formula; system; functional; result
first transition state in the aqueous cleavage of the Si-C bond of Si(OH)2F-CH3 (a cluster model of a low-k organosilicate) by HF with H3O⁺; "3 further explicit waters, etchant at 1 mol/L, its parts already together, associative path; at this point: Si-F forms and H transfer"; ωB97M-V/SMD//B3LYP-D4; "WBI(Si–C_leaving) 0.80; central Si atomic charge (IAO) 1.88 e; intrinsic atomic orbital (IAO) charge of the departing carbon -0.94 e; forming-bond Si–F Wiberg index 0.19"
second transition state in the aqueous cleavage of the Si-C bond of SiF3-CH2F (a cluster model of a low-k film, as made or after a plasma) by OH⁻; "3 further explicit waters, etchant at 1 mol/L, associative path; at this point: Si-O forms, Si-C breaks and H transfer"; ωB97M-V/SMD//B3LYP-D4; "WBI(Si–C_leaving) 0.28; central Si atomic charge (IAO) 1.95 e; intrinsic atomic orbital (IAO) charge of the departing carbon -0.38 e; forming-bond Si–O Wiberg index 0.43"
the intermediate in the aqueous cleavage of the Si-C bond of Si(OH)3-CH3 (a cluster model of a low-k organosilicate) by HF2⁻; "2 further explicit waters, etchant at 1 mol/L, associative path; at this point: adduct"; ωB97M-V/SMD//B3LYP-D4; "WBI(Si–C_leaving) 0.77; central Si atomic charge (IAO) 1.82 e; intrinsic atomic orbital (IAO) charge of the departing carbon -0.93 e; WBI of the newly formed Si–F bond 0.46"
Si(OH)3-CH3 cluster (model of a low-k organosilicate) at the second transition state of its aqueous Si-C bond cleavage by HF; "no further explicit waters, etchant at 1 mol/L, associative path; at this point: Si-C breaks and H transfer"; ωB97M-V/SMD//B3LYP-D4; "WBI(Si–C_leaving) 0.40; central Si atomic charge (IAO) 1.93 e; intrinsic atomic orbital (IAO) charge of the departing carbon -0.96 e"